DFT results

Compound	Space group	Method	Bandgap difference (lowest direct − fundamental, DD-r2SCANH) [eV]
AuBr	P42/ncm	DD-r²SCANH with spin-orbit coupling	0.00